Simulation summary

[hybrid DFT (HSE06)] MgPtAgIn in F-43m, on the lattice of MgPtCuIn: calculated E_gap = 0.00 eV
[hybrid DFT (HSE06)] hexagonal Ta3Nb2CN4 in P-6m2: calculated E_gap = 0.00 eV
[hybrid DFT (HSE06)] HfSn3O8 in P-4m2, -1.5% uniaxial strain along [001], other dimensions held: calculated E_gap = 4.11 eV
[HISS+SOC] cubic Be2Au in Fd-3m: calculated E_gap = 0.00 eV